Calculated properties

At the r2SCAN level, half-Heusler TiRhSb(111) (remark: may be polar) shows an E_surf of 1.82 J/m^2.
At the PBEsol level, a (112) slab of Mn-Rh-Pb compound Mn₂RhPb in I4̄m2, no. 119 shows an E_surf of 1.14 J/m^2.
At the r2SCAN level, a (010) slab of SrWN₃ (strontium tungsten nitride) in P1, no. 1 (remark: may be polar) shows an E_surf of 1.22 J/m^2.
At the r2SCAN level, the (11-21) surface of ScNi5 in P6/mmm shows an E_surf of 2.12 J/m^2.
According to r2SCAN, a (101) slab of IrGe (iridium germanide) in Pnma, no. 62 has an E_surf of 1.76 J/m^2.
At the r2SCAN level, a (211) slab of Y-Ru-Ga compound Y₄RuGa₁₂ in Im3̄m, no. 229 shows an E_surf of 1.27 J/m^2.
According to r2SCAN, KSbO3-type Bi₃Ir₃O₁₁(111) has an E_surf of 1.33 J/m^2.
At the r2SCAN level, a (101) slab of Ba₃GaO₅ (barium gallium oxide) in I4/mcm, no. 140 shows an E_surf of 0.55 J/m^2.
At the r2SCAN level, the (310) surface of YAl in Pm-3m shows an E_surf of 1.34 J/m^2.
At the r2SCAN+D4 level, C₁₄S₄F₈(103̄) in P2₁/c, no. 14 shows an E_surf of 0.08 J/m^2.
According to r2SCAN, the (20-3) surface of Mn6Fe7 in C2/m has an E_surf of 2.31 J/m^2.
At the r2SCAN level, the (001) surface of Ag3Sb in Pmmn shows an E_surf of 0.46 J/m^2.
At the r2SCAN level, MAX-phase Ti₂GaN(101̄1) shows an E_surf of 2.01 J/m^2.
According to r2SCAN, a (101) slab of TiRhAs (titanium rhodium arsenide) in Pnma, no. 62 has an E_surf of 1.77 J/m^2.
According to r2SCAN, a (111) slab of NaAgF₄ (sodium silver fluoride) in I4/mcm, no. 140 has an E_surf of 0.41 J/m^2.
According to r2SCAN, Hg₂Cd₃SeS₄(010) in Imm2, no. 44 has an E_surf of 0.32 J/m^2.